Simulation summary

ωB97M-V//ωB97X-D3(BJ) predicts that the ligand redistribution InF3(g) + AlI3(g) → InF2I(g) + AlFI2(g) (remark: not checked against measurements) has a Δ_rH(298 K) of -129.5 kJ mol⁻¹, a reaction Gibbs free energy (T = 100 °C, p = 1 bar) of -136.5 kJ mol⁻¹, a reaction Gibbs free energy (T = 200 °C, p = 1 bar) of -138.6 kJ mol⁻¹, a reaction Gibbs free energy (T = 300 °C, p = 1 bar) of -140.7 kJ mol⁻¹ and a reaction Gibbs free energy (T = 400 °C, p = 1 bar) of -142.8 kJ mol⁻¹. CCSD(T)//ωB97X-D3(BJ) gives the gas-phase reaction between VOCl3 and BH3 yielding the addition product VH(BH2O)Cl3 (remark: not checked against measurements) a Δ_rH(298 K) of -14.3 kJ mol⁻¹. r2SCAN-D4//ωB97X-D3(BJ) gives the ligand redistribution Rh(CH2CHCH2)3(g) + SiH(CH3)3(g) → RhH(CH2CHCH2)2(g) + Si(CH2CHCH2)(CH3)3(g) (remark: not checked against measurements) a Δ_rH(298 K) of 19.4 kJ mol⁻¹. r2SCAN-D4//ωB97X-D3(BJ) predicts that the reaction of MoCl5 with CH3OH to form Mo(CH3O)Cl4 and HCl in the gas phase (remark: the same calculation in ωB97M-V missed its lab check on transition metals' reaction enthalpies) has a Δ_rH(298 K) of -40.9 kJ mol⁻¹.